Simulation summary

compound; system; method; remark; result
surface reaction CH3NC(CH3)NCH2* + O* ⟶ CH3NC(CH3)NCH* + OH* on the Ru(0001) slab; -; RPBE//rev-vdW-DF2; not checked against measurements; reaction energy (each species adsorbed separately) 0.56 eV
surface reaction SiH3SiH2_ads → SiH3_ads + SiH2_ads over W(110); -; r2SCAN+rVV10//rev-vdW-DF2; "not checked against measurements; an adsorbate has partly split"; reaction energy (each species adsorbed separately) -0.13 eV
decomposition of adsorbed Al(N(CH3)2)Br to adsorbed AlBr and N(CH3)2 on the Al/Sc termination of Al3Sc(111); -; rev-vdW-DF2; this method puts whole depositions too far uphill; reaction energy (each species adsorbed separately) 0.36 eV
α-phase Al2O3(0001) surface after hydroxylation, with an areal density of bridging OH of 15.3 nm⁻²; reaction OH* + aniline → NHPh* + H2O (surface group's replacement), surface supercell of 1.37 nm²; RPBE//r2SCAN+rVV10; "not checked against measurements; the product isn't quite the equation's"; "reaction energy (from the separated reactants to the separated products) 2.41 eV; reaction energy (from the separated reactants to the adsorbed products, before desorption) 1.93 eV; desorption energy of the gaseous product 0.48 eV"
a-Si3N4 with 4.3 NH2/nm² and 4.3 NH/nm²; "reaction [C5H7O2]* + Ru(cymene)(chd) → [C5H7O2]Ru(cymene)* + chd (Ru(cymene)(chd) = (1,3-cyclohexadiene)(p-cymene)ruthenium) at a full inhibitor layer of acetylacetone (enol) (bound by Hacac + NH2* → C5H7O2* + NH3; 3.4 per nm²), less one molecule per cell,, supercell area of 1.16 nm²"; HSE06-D3(BJ)//r2SCAN+rVV10; "not checked against measurements; a spectator ligand has slipped on or left its metal; its edge-sharing tetrahedra may be unusually reactive; one patch of a glass that a learned potential made; the slab has a lower form"; reaction energy (from the separated reactants to the separated products) 2.26 eV
decomposition of surface-bound CH3CHCH2 to surface-bound CH2CHCH2 and H on Rh(111) with 4.0 coadsorbed CH3C per nm²; A = 1.01 nm²; r2SCAN+rVV10//rev-vdW-DF2; "not checked against measurements; the slab's lower magnetic state isn't used"; reaction energy (each species adsorbed separately) -0.54 eV
Si(111) whose top-layer Si atoms each carry one H; etch step (*Si)SiHF2 → *SiH + SiF2(g) (SiF2 leaving), cell area 1.15 nm²; ωB97M-V//r2SCAN+rVV10 with a CCSD(T) cluster correction; not checked against measurements; reaction energy (to the adsorbed products, before desorption) 1.52 eV
GaF3(01-12) at its fivefold site; ligand transfer F* + AlCl(CH3)2 → Cl* + AlF(CH3)2, which hands Cl to a top Ga atom (originally bonded to 5 F), 2.01 nm² cell; rev-vdW-DF2//r2SCAN+rVV10; "not checked against measurements; the ligand ends on another atom"; reaction energy (from the separated reactants to the separated products) -0.48 eV
Al(C2H5)2(acac)* → Al(C2H5)2* + acac* on NiAl(110) (Al/Ni termination); acac: acetylacetonate; RPBE//rev-vdW-DF2; this method puts whole depositions too far uphill; reaction energy (each species adsorbed separately) -0.50 eV
the reaction NbCl5* + SiI3* → NbCl4* + SiClI3* on Si-terminated NbSi2(10-12); -; RPBE//rev-vdW-DF2; this method puts whole depositions too far uphill; reaction energy (each species adsorbed separately) 0.46 eV
elementary step *N(CH3)2 + *HCOOH → *HN(CH3)2 + *HCOO on the Mo(110) surface; -; RPBE//rev-vdW-DF2; not checked against measurements; reaction energy (each species adsorbed separately) -0.59 eV
the reaction SiH4* → SiH3* + H* on Ni/Si-terminated NiSi(111) precovered with 1.9 acac per nm²; 1.54 nm² cell, acac: acetylacetonate; optB88-vdW//rev-vdW-DF2; not checked against measurements; reaction energy (each species adsorbed separately) -0.98 eV
the reaction cyclo[C(CCH3)CCHCHCH]* → cyclo[C(CCH2)CCHCHCH]* + H* on Si-terminated NiSi2(111); -; RPBE//rev-vdW-DF2; not checked against measurements; reaction energy (each species adsorbed separately) 0.55 eV
reaction Co(acac)* + H* → Co* + Hacac* on Co/Si-terminated CoSi(100); Hacac: acetylacetone (enol), acac: acetylacetonate; optB88-vdW//rev-vdW-DF2; this method puts whole depositions too far uphill; reaction energy (each species adsorbed separately) 0.80 eV
surface reaction Si(CH3)3_ads → Si(CH3)2_ads + CH3_ads over Cu(111); -; r2SCAN+rVV10//rev-vdW-DF2; not checked against measurements; reaction energy (each species adsorbed separately) 0.70 eV
the reaction CNH2* → CNH* + H* on Mo/N-terminated β-Mo2N(001); -; rev-vdW-DF2; "not checked against measurements; the program warned about an electronic state"; reaction energy (each species adsorbed separately) 0.00 eV
bare α-quartz SiO2(0001), closed by siloxane bridges; reaction HfCl4 → HfCl3* + Cl* (dissociative adsorption), 1.44 nm² cell; ωB97M-V//r2SCAN+rVV10; "not checked against measurements; may be largely strain"; reaction energy (from the separated reactants to the product) 3.02 eV
surface decomposition of SiClI* to SiI* + Cl* on the Si termination of tetragonal-phase MoSi2(112); -; RPBE//rev-vdW-DF2; "not checked against measurements; the surface itself rearranges"; reaction energy (each species adsorbed separately) -0.45 eV
reaction cyclo[C(CH2CH3)(SiCl2)CHCHCHCH]* → cyclo[C(CH2CH3)(SiCl)CHCHCHCH]* + Cl* on Si-terminated CoSi2(111); -; optB88-vdW//rev-vdW-DF2; not checked against measurements; reaction energy (each species adsorbed separately) -0.09 eV
hydroxylated monoclinic ZrO2 (-111) surface with a bridging OH density of 4.5 nm⁻²; "reaction O-[C4H12NSi]* + Hf(NMe2)4 → O-Hf(NMe2)3* + [C4H12NSi]NMe2* (Hf(NMe2)4 = tetrakis(dimethylamido)hafnium) at a full inhibitor layer of bis(dimethylamino)dimethylsilane (bound by SiMe2(NMe2)2 + H* → SiC4H12N* + C2H7N; 2.3 per nm²), less one molecule per cell,, supercell area of 1.33 nm²"; HSE06-D3(BJ)//r2SCAN+rVV10; not checked against measurements; reaction energy (from the separated reactants to the adsorbed products) 0.34 eV
the reaction Ir(cyclo[C(CH2)CHCHCHCH])(cod)* → Ir(cod)* + cyclo[C(CH2)CHCHCHCH]* on Ir(211); cod: 1,5-cyclooctadiene; RPBE//rev-vdW-DF2; this method puts whole depositions too far uphill; reaction energy (each species adsorbed separately) -1.62 eV
reaction Al(CH3)2Cl2* + Ir(CO)3* → Ir(CH3)(CO)3* + Al(CH3)Cl2* on the Al/Ir-terminated IrAl(110) surface; -; RPBE//rev-vdW-DF2; this method puts whole depositions too far uphill; reaction energy (each species adsorbed separately) -0.84 eV
reaction Ti(C6H6)2* → Ti(cyclo[CCHCHCHCHCH])(C6H6)* + H* on Si-terminated C54-TiSi2(111) precovered with 15.4 Si per nm²; A = 1.82 nm²; RPBE//rev-vdW-DF2; "this method puts whole depositions too far uphill; the surface itself rearranges; the layer rearranges into a lower form than its reference; the layer is metastable"; reaction energy (each species adsorbed separately) -0.77 eV
reaction Ti(C2H5)CpCl2* → TiCpCl2* + C2H5* on Al-terminated Al3Ti(110); -; rev-vdW-DF2; "this method puts whole depositions too far uphill; a bond is so stretched that an adsorbate may be little more than its pieces"; reaction energy (each species adsorbed separately) -0.64 eV
reaction ScI3* + H* → ScI2* + HI* on Sc/Si-terminated ScSi(010) (axes c < a < b); -; RPBE//rev-vdW-DF2; this method puts whole depositions too far uphill; reaction energy (each species adsorbed separately) 2.71 eV
NH2(a) → NH(a) + H(a) on the Pt(111) facet; -; optB88-vdW//rev-vdW-DF2; not checked against measurements; reaction energy (each species adsorbed separately) -0.01 eV
reaction Rh(Me-amd)(CO)* → Rh(CO)* + Me-amd* on Al/Rh-terminated RhAl(110); Me-amd: N,N'-dimethylacetamidinate; optB88-vdW//rev-vdW-DF2; this method puts whole depositions too far uphill; reaction energy (each species adsorbed separately) 0.28 eV
(CH3)2NNH2(a) → N(CH3)2(a) + NH2(a), TiN(100), N/Ti termination; -; r2SCAN+rVV10//rev-vdW-DF2; not checked against measurements; reaction energy (each species adsorbed separately) -1.60 eV
amorphous HfO2 surface bearing 6.7 OH groups per nm²; "reaction O-H* + Hf(NMe2)4 → O-Hf(NMe2)3* + HNMe2 (Hf(NMe2)4 = tetrakis(dimethylamido)hafnium) at a full inhibitor layer of hexafluoroacetylacetone (enol) (bound by Hhfac + OH* → C5HO2F6* + H2O; 2.5 per nm²), supercell area of 1.19 nm²"; r2SCAN+rVV10; "not checked against measurements; a surface atom is drawn up, over an unknown barrier; one patch of a glass that a learned potential made"; "reaction energy (from the separated reactants to the adsorbed products) 0.62 eV; reaction energy (from the separated reactants to the separated products) 0.49 eV"
the reaction Ru(Cp)* → Ru(cyclo[CCHCHCHCH])* + H* on Al-terminated RuAl(100); -; optB88-vdW//rev-vdW-DF2; this method puts whole depositions too far uphill; reaction energy (each species adsorbed separately) 0.96 eV
SiH4_ads + Cl_ads → SiH3_ads + HCl_ads over IrSi(011) with Si termination (cell axes b < a < c); -; r2SCAN+rVV10//rev-vdW-DF2; not checked against measurements; reaction energy (each species adsorbed separately) -0.25 eV
Si36N22C28H54 model of a-SiCN:H at 39 at% H; reaction Si-C + HBr → Si-Br + H-C of one molecule with one Si-C bond, at one 1.87 Å bond picked for a low product, with the attacked Si bonded to 1 H, 1 N and 2 C, and the leaving C to 4 Si at angles of 104°, 108° and 129° to the bond; PBE0-D3(BJ) on r2SCAN+rVV10 geometries; "the same calculation in r2SCAN+rVV10 missed its lab check on reaction energies; the glass is a bond-switching model"; reaction energy (from the free gas and the empty glass, negative if favourable) -1.58 eV